B2As (C2/m) was studied in DFT-r2SCAN, where its volume equals 13.1 Å³ per atom.
the chromium boride Cr5B2 (C2/c, #15) was studied in DFT-r2SCAN, where its volume equals 10.0 Å³ per atom.
intermetallic HfZn3 (I4/mmm, #139) was studied in DFT-r2SCAN, where its volume equals 16.0 Å³ per atom.
Within DFT-r2SCAN, the titanium silicide Ti4Si (Pbcm, #57) is found to have a volume of 16.6 Å³ per atom.
Sn3VO5 (P4mm) was studied in r2SCAN+U+rVV10, where its volume equals 14.7 Å³ per atom.
Within r2SCAN+U, Cu2Mg2CdNiV4O16 (C2/m, #12) is found to have a volume of 11.3 Å³ per atom.
intermetallic LaMnBi (P2_1/m, #11) was studied in r2SCAN+rVV10, where its volume equals 27.3 Å³ per atom.
Within DFT-r2SCAN, CsAuHg (Pnma) is found to have a volume of 39.0 Å³ per atom.